r2SCAN+rVV10 gives Ta(NMe2)5 adsorbed on Ge(100)-(2×1), with one OH and one H on each dimer, and every OH on the same side of the row (adsorbed as the whole molecule, 0.78 per square nanometre) (remark: at best metastable, as a reacted form is lower in r2SCAN+rVV10) a shortest bond from adsorbate Ta to surface O of 2.42 Å, a shortest hydrogen bond (O-H···N, from the surface's H to the acceptor) of 1.86 Å, a largest change in Ta-N bond length on adsorption of 0.151 Å and a largest change in C-N bond length on adsorption of 0.013 Å.